compound  space group  case  theory  result
C40 Ge2Ta  -  -  RPA@r2SCAN  ΔEf -0.24 eV/atom
LiNaRaSe4Sn  No. 82  (001)-plane biaxial strain: -0.8%  GGA-PBEsol  lowest photon energy hν with α ≥ 10 μm⁻¹ 2.474 eV; power reflection coefficient at 589 nm 26.50 %; index of refraction at 589 nm 3.118; k at 589 nm 0.102; index of refraction at 193 nm 1.716; k at 193 nm 2.039